Simulation summary

According to PBEsol, ordered Sb2Se0.5Te2.5 [Imm2] has an average DOS within approximately ±0.4 eV of the Fermi level of 0.578 states/eV per atom. At the HSE06 level, a 2D slab of CuAsO2 shows a computed largest energy gap near the Fermi level of 3.256 eV and a computed occupied-unoccupied gap of 3.256 eV. At the PBEsol level, a (001)-oriented surface of Zn2Au2Ni [C2/m] (5.3-Å-thick slab) shows an electron work function of 4.43 eV. According to vdW-DF3-opt2, rock-salt zinc monoxide has a computed largest energy gap near the Fermi level of 0.809 eV and a computed occupied-unoccupied gap of 0.809 eV. Measurements on ZnO (P63mc) find a band gap of 3.3 eV (298 K).